DFT results

Crystal	Space group	Case	Method	Result
AuCo3Ca2	R-3m	+1% biaxial strain in the (10-10) plane	HISS	density of states within about 0.2 eV of the Fermi level 0.280 states/eV per atom; spin polarisation near the Fermi level 6.51 %; largest spin moment on one atom 1.935 μB; energy relative to the unstrained cell 1.431 meV/atom; mean in-plane stress, positive in tension 1.180 GPa
Ti2Rh	I4/mmm	+1% biaxial strain in the (100) plane	LDA	density of states within about 0.2 eV of the Fermi level 0.525 states/eV per atom; mean Fermi velocity 3.822 10⁵ m/s